First-principles data

With r2SCAN, we obtain for CuNi₄S₈(311) (F-43m, no. 216) a surface energy γ of 0.6 J/m2.
Calculations on a (110) slab of LBO (lithium triborate) with r2SCAN yield a surface energy γ of 0.8 J/m2.
Calculations on Mn₃Nb₆O₁₁ (P-3m1, no. 164) (gap: G0W0, wavelength: 193, period: 100, width: 30, height: 150) with r2SCAN+U with the gap of VASP's G₀W₀@r2SCAN, with independent particles yield a thin-film refractive index (n) at λ = 193 nm of 2.03 and an extinction coefficient k of the film at 193 nm of 1.19.
Calculations on Zr₅Sn₃O (P6₃/mcm, no. 193) with r2SCAN yield a crystal density of 7.74 g/cm^3, an energy relative to competing phases of 13 meV atom⁻¹, an E_coh per atom of 5.71 eV/atom and an electronic density of states at the Fermi level N(E_F) of 0.55 per eV per atom.
Calculations on Ca₅Cd₂ (Ibam, no. 72) with r2SCAN yield a formation enthalpy of -0.2 eV/atom.
Calculations on MgCd₂Se₃ (Imm2, no. 44) with HSE06, with r2SCAN's spin-orbit correction yield a calculated energy gap of the photodiode's absorbing layer of 2.02 eV.
With r2SCAN+rVV10, we obtain for phosphorus sesquisulfide (Pnma, no. 62) a net magnetic moment μ of 0.0 μ_B/atom.
Calculations on ZnAl₂GeN₄(120) (Pmn2₁, no. 31) with r2SCAN+rVV10 yield a surface energy γ of 2.3 J/m2.